formula, symmetry, method, result
Sr2Pt2SbAs3, Amm2, r2SCAN, average nearest-neighbor distance around Sb (CN = 3) 2.721 Å
Cs2K2Zn4Sb3P, Cm, r2SCAN, average nearest-neighbor distance around Sb (CN = 3) 2.603 Å; average nearest-neighbor distance around P (CN = 3) 2.445 Å